Calculated properties

With HSE06 hybrid DFT, we obtain for N_O defect near the interface between amorphous Al2O3 and the amorphous InGaZnO4 beneath it (distance to interface 2 = 5.2 Å, in a-Al2O3, Al coordination number 3) (remark: one site in one model; a nearby site is lower; a lower state of another sort isn't counted; includes a wider rearrangement of the stack; not converged with the cell's size; an unsure charge correction; this method missed its lab check; includes rebonding) a mass-weighted displacement ΔQ between the charge states (+4/0) of 30.7 amu^½ Å. With HSE06-D3(BJ)//r2SCAN+rVV10, we obtain for the reaction Al* + F* + SiI4(g) → AlI* + SiFI3(g) at a top Al atom (originally bonded to 5 F) on α-AlF3(11-20) (1.39 nm² cell) (remark: not checked against measurements) a reaction energy of the ligand's uptake of -0.19 eV. Calculations on the band of the wag of NH2 bonded to Al and Hf (mixed with the bend of NH bonded to three Al; one mode per cell) at the reacting site after the step N-H* + N-Hf(NH2)3* → (N)2Hf(NH2)2* + NH3 (earlier: HfCl4 binds at N-H and loses Cl as HCl, then NH3 replaces the grafted group's Cl with NH2, releasing HCl (three times)) on AlN(10-10) surface with each top-layer Al capped by one NH2 and each top-layer N by one H (in-plane cell area of 0.9 nm²) with DFT (PBEsol) (remark: not checked against measurements; the product may have lower forms) yield an infrared intensity (per cell, field normal to the surface) of 0.4 km/mol. With r2SCAN meta-GGA, we obtain for diffusion of the pair of substitutional S and a vacancy on Si sites in bulk NiSi2 (remark: this method missed its lab check) a migration barrier of 1.56 eV. With r2SCAN ΔSCF on r2SCAN+rVV10 geometries, we obtain for a W atom (bonded to 6 F, and to 2 O of the surface) of intact adsorbed WF6 on surface-hydroxylated m-ZrO2(-111) (4.5 OH_br/nm²) (at a coverage of 0.75/nm²) (remark: not checked against measurements; a bond of the surface opens; less sure, as electrons probably drifted into a level that the hole pulls down; less sure for a transition metal in a compound) a core-level W 4f7/2 binding-energy shift (relative to W bonded to 6 F in gaseous WF6) of -3.86 eV and a final-state (screening) part of the W 4f7/2 shift (relative to W bonded to 6 F in gaseous WF6) of -2.25 eV. Calculations on a Ga atom (bonded to 4 O; to 5 O without the defect; 2.40 Å from the defect) at an O vacancy (charge 0; the missing O was bonded to 3 In and 1 Ga; nearest metals In at 1.7 Å, In at 2.0 Å, In at 2.4 Å, Ga at 2.4 Å and Ga at 3.4 Å) in amorphous In-Ga mixed oxide with a molar In-to-Ga ratio of 1:1 with LAK on r2SCAN geometries (remark: such values missed their lab check; a learned potential made the glass) yield a quadrupole coupling C_Q of ⁷¹Ga of 12.0 MHz. Calculations on NiCp(NO) adsorbed on Ni-terminated δ-Ni2Si(100) (axes b < a < c) precovered with 13.4 Si per nm² (in-plane cell area 1.05 nm²) with RPBE//rev-vdW-DF2 (remark: the same calculation in rev-vdW-DF2 missed its lab check on clean surfaces; an adsorbed state may be short-lived) yield an adsorption energy (negative if bound) of -1.23 eV. With optB88-vdW//rev-vdW-DF2, we obtain for N2O* → N2* + O* on Ru(0001) at a DMPD precoverage of 1.3 nm⁻² (1.59 nm² cell, dmpd: 2,4-dimethylpentadienyl) (remark: the same calculation in rev-vdW-DF2 missed its lab check on clean surfaces' barriers; the clean surface's value is doubtful; the clean surface's cell may differ in width) an energy of the transition state less that on the clean surface, both relative to the gas of -0.26 eV. With HSE06-D3(BJ)//r2SCAN+rVV10 with a ωB97M-V cluster correction, we obtain for the etch step Br2(g) → Br (on a further Br) + Br (on the site's neighbour Br and a further Br), with none of the surface's bonds parted (the first reaction of Br2 near the Ge-Ge back bond of (*Ge)3GeBr) on Ge(111), with one Br on each top Ge atom (1.25 nm² cell) (remark: not checked against measurements) an adsorption energy before reaction (negative if bound) of -0.20 eV and a reaction energy (from the separated reactants to the product) of 2.49 eV. With TASK on r2SCAN geometries, we obtain for heavily doped ZnSe (F-43m) with 1.56% substitution of Zn by In ([In] = 3.4×10²⁰ cm⁻³) (periodically repeated neutral dopants, lattice constants fixed at the undoped r2SCAN values, no SOC) (remark: not checked against measurements; its carriers are neither clearly free nor bound) a shift of the valence band edge on doping (aligned at the host's cores) of -0.006 eV, a spectral weight kept by the valence band edge of 99 %, a share of the valence band edge on In of 0.2 % and a spin splitting of the valence band edge (minority minus majority) of 0.006 eV. Calculations on the reaction AlH(Me-amd)* → AlH* + Me-amd* on Al-terminated NiAl(100) (Me-amd: N,N'-dimethylacetamidinate) with harmonic transition-state theory on r2SCAN+rVV10//rev-vdW-DF2 (remark: the same calculation in rev-vdW-DF2 missed its lab check on barriers) yield a log10 of the forward rate constant in s⁻¹ (200 °C) of 6.0, a log10 of the forward rate constant in s⁻¹ (300 °C) of 7.4, a log10 of the forward rate constant in s⁻¹ (400 °C) of 8.4 and a log10 of the backward rate constant in s⁻¹ (300 °C, per site at unit coverages) of 5.0. Calculations on an O atom (bonded to 3 Ga at 1.83 to 2.11 Å) in amorphous Ga-Zn mixed oxide with a molar Ga-to-Zn ratio of 1:1 (pristine, quenched model 7) with LAK on r2SCAN geometries (remark: such values missed their lab check; a learned potential made the glass) yield a quadrupole coupling C_Q of ¹⁷O of 5.00 MHz. Calculations on Sn migration by the vacancy mechanism in TiTaN2 [I41/amd] (an ordered alloy, on N's site, paired with a vacancy of N) with optB86b-vdW on r2SCAN geometries (remark: not checked against measurements) yield a solute-vacancy binding energy (positive if they attract) of 0.96 eV. Calculations on the reaction O(g) → O(surface) on monolayer-H-terminated 4H-SiC(000-1), one H per surface C atom, after adsorbing 6.1 O per nm² (surface area of 0.98 nm² per cell) with HSE06//r2SCAN+rVV10 (remark: r2SCAN+rVV10 missed its lab check on metals; a rebuilt layer, which a real surface needn't reach; on the hexagonally stacked one of this polytype's two terraces; this coverage is unstable against its neighbours, or a lower structure was missed) yield a mean reaction energy (from zero up to this coverage) of -4.96 eV. With HSE06 hybrid DFT, we obtain for O interstitial near the amorphous HfO2/amorphous InGaZnO4 interface (1.1 Å into the amorphous HfO2 from interface 2, bonded to 1 Hf + 1 O + 1 Zn at charge +2, bonded to 3 Hf at charge -2) (remark: one site in one model; a metastable level; the glass itself may hold the carrier; its depth differs with its charge; this method missed its lab check) a transition level above valence band of amorphous InGaZnO4 (+1/0) of 0.78 eV, a transition level below conduction band of amorphous InGaZnO4 (+1/0) of 1.85 eV, a transition level above valence band of amorphous HfO2 (+1/0) of 0.28 eV and a transition level below conduction band of amorphous HfO2 (+1/0) of 5.28 eV. Calculations on niobium nitride [#225] ((110)[1-10] shear at a constant hydrostatic pressure of 4 GPa, other stress components relaxed, stress and strain relative to the hydrostatic state) with r2SCAN meta-GGA (remark: in r2SCAN the structure is unstable, or nearly so, even before it's strained) yield a strain normal to the plane (at 21% shear strain) of 11.0 %.